{"formula": "InGaNAs", "sg": "R3m", "case": "(11-20) plane strained biaxially by +2%, remaining dimensions unchanged", "xc": "PET-OMat-S (machine-learned potential)", "strain energy [meV/atom]": 7.249, "average in-plane stress (tensile positive) [GPa]": 2.814}
{"formula": "ZrPtSe4", "sg": "P2/m", "case": "sheared by +3.38% between the [001] and [010] axes", "xc": "SevenNet-0+D3(BJ) (machine-learned potential)", "strain energy [meV/atom]": 1.112, "σ_shear [GPa]": 0.474}
{"formula": "CdZnCl4", "sg": "C2/m", "case": "+1.2% biaxial strain in the (100) plane", "xc": "PET-MAD-S 1.6+D3(BJ) (machine-learned potential)", "strain energy [meV/atom]": 1.834, "average in-plane stress (tensile positive) [GPa]": 1.050}
{"formula": "FePd6Au", "sg": "P4/mmm", "case": "(110)-plane biaxial strain: +0.5%", "xc": "EAM (force field)", "strain energy [meV/atom]": 0.567, "average in-plane stress (tensile positive) [GPa]": 1.236}
{"formula": "ordered ZrSe1.5S1.5", "case": "2D sheet, in-plane strain: +2%, biaxial", "xc": "PET-MAD-S 1.6 (machine-learned potential)", "strain energy [meV/atom]": 6.343, "average in-plane stress σ_2D (+ tensile, − compressive) [N/m]": 1.956}
{"formula": "Cd3SeTe2", "sg": "P3m1", "case": "-3.6% uniaxial deformation along [0001], cell otherwise fixed", "xc": "GGA-PBEsol", "strain energy [meV/atom]": 9.442, "uniaxial tensile stress (negative in compression) [GPa]": -2.608}
{"formula": "Ba2MnFeO6", "sg": "P4/mmm", "case": "[100] axis strained uniaxially by -2.4%", "xc": "PET-OMat-S (machine-learned potential)", "strain energy [meV/atom]": 3.834, "uniaxial tensile stress (negative in compression) [GPa]": -3.986}
{"formula": "Ga6AlSb7", "sg": "R3m", "case": "+0.8% uniaxial strain along [0001]", "xc": "GGA-PBE", "strain energy [meV/atom]": 0.458, "uniaxial tensile stress (negative in compression) [GPa]": 0.687}